Task: estimate the a mean-field microkinetic model on RPBE//rev-vdW-DF2 (worse than guessing on published processes) result for thermal ALD of IrSi on its own Si-terminated (011) facet (lattice parameters c > a > b) with Ir(acac)(CO)2 in the first half-cycle and SiH3Cl in the second (doses: 10 Pa for 2 s then 100 Pa for 10 s, with 5 s purges, acac: acetylacetonate) (remark: this model missed its lab check; growth from the precursor alone may be false; the precursor already loosens a ligand as it lands; the model has no sink for the precursor's carbon, so any that stays limits growth; some by-products' volatility is assumed; saturation is unsure, as dense layers rebuild the surface; self-limited growth, off the film's composition, with solid SiO2 favoured; not yet steady).
Answer: net Ir growth per cycle (300 °C) 0.17 atoms/nm² and net Si growth per cycle (300 °C) 0.047 atoms/nm²

Q: What does a mean-field microkinetic model on RPBE//rev-vdW-DF2 (worse than guessing on published processes) give for Ir thermal ALD (Ir(MeCp)(CHD)/purge/O2/purge/CH3OH/purge) on Ir(111) (doses: 10 Pa for 2 s then 100 Pa for 10 s then 100 Pa for 10 s, with 5 s purges, chd: 1,3-cyclohexadiene) (remark: this model missed its lab check; the model has no sink for the precursor's carbon, so any that stays limits growth; etching; that may be false, as this functional puts deposition too far uphill; etching may be this functional's error)?
A: The net Ir growth per cycle (100 °C) is -40 atoms/nm², the net Ir growth per cycle (200 °C) is -1300 atoms/nm², the net Ir growth per cycle (300 °C) is -12000 atoms/nm² and the net Ir growth per cycle (400 °C) is -49000 atoms/nm².